First-principles data

formula, symmetry, system, method, computed E_g [eV], measured
HfTaCoNi, Amm2, -, HSE12s, 0.00, -
Co2B, I4/mcm, "+1.6% biaxial strain in the (001) plane, other dimensions held", HSE06, 0.00, "unstrained Co2B (I4/mcm): band gap 0 eV (a metal, no gap)"
LuZrTaO6, P42nm, -, ωB97X, 10.28, -
ScKTe2, P-3m1, on the lattice of ScAgTe2, GW (G₀W₀@r²SCAN), 1.76, -